r2SCAN run on 180° ferroelectric domain wall parallel to (010) in the polar orthorhombic (Pca2_1) phase of ZrO2, with the tetragonal pattern reversed and the polar layers in register, which is locally Pbca, strained across the polar axis by 0% along a and -3% along b (remark: not checked against measurements; a lower form on the path isn't counted) finished: domain wall energy density = -51.3 mJ/m², wall-migration energy barrier for a single step of the entire wall, with O moving across the cation plane = 138.0 mJ/m²